Calculated properties

compound, system, theory, phonon thermal conductivity [W/mK], isotopically pure lattice thermal conductivity [W/mK], phonon thermal conductivity for a grain size of 100 nm [W/mK], phonon thermal diffusivity [mm²/s], constant-volume heat capacity [MJ/(m³ K)], anharmonic phonon linewidth as a percentage of phonon frequency (weighted by heat capacity)
L-Mg₂NF, T = 600 K, DFT (r2SCAN), 6.6, 6.7, 4.6, 1.9, 3.53, 5.3